DFT results

At the PET-OMAD-S (machine-learned potential) level, In4BP5 (space group R3m) shows an elastic stiffness constant C$_{44}$ of 29.04 GPa, a VRH Poisson's ratio of 0.329, a calculated Vickers hardness (empirical relation) of 4.116 GPa, a longitudinal sound speed in the polycrystalline material of 4.831 km s⁻¹, a transverse acoustic velocity v$_T$ in polycrystalline form of 2.437 km s⁻¹ and a θ$_D$^el of 287.7 K.

At the GGA-PBEsol level, SrCaCoMoO$_6$ (space group P4/n, tetragonal) (remark: doubtful: two programs disagree under PBEsol) shows a spin polarization near the Fermi level of -67.04 %.

According to r2SCAN+D3(BJ), SnPt2S3Se3 (space group P3m1) (-2.4% biaxial strain in the (0001) plane) has an average volume per atom of 21.0 A^3/atom.

According to rev-vdW-DF2, HfTiS$_2$Se$_2$ (space group P$\bar{3}$m1, trigonal) (+0.5% (0001) biaxial strain) has an average volume per atom of 21.8 A^3/atom.

At the r²SCAN level, Cu6InSn (space group P-6m2) shows an average DOS within approximately ±0.2 eV of the Fermi level of 0.280 states/eV per atom.

According to HSE06+D3, C$_{16}$H$_{11}$BrO (space group P2$_1$/c, monoclinic) (under an applied pressure of 3 GPa) (remark: doubtful) has a conduction-band effective mass of 4.72 mₑ.

At the G0W0+BSE level, GeF4 (space group C2/c) shows an exciton binding energy (lowest direct state) of 3.512 eV, a first bright exciton energy E$_X$ of 7.836 eV and a refractive index n at 589 nm with electron-hole interaction of 1.386.

At the HSE level, MoZrSeTe$_3$ (space group P3m1, trigonal) (+1.5% shear deformation between [11$\bar{2}$0] and [0001]) shows an average DOS within approximately ±0.4 eV of the Fermi level of 0.175 states/eV per atom.